{"compound": "Mg3Cd4Se2Te5", "space_group": "No. 1", "system": "Hg(Cd) defect (site 1 of 4), 1 in 8", "method": "AM05", "remark": "doubtful: it includes the strain energy of another functional's geometry", "substitution energy [eV]": 0.23}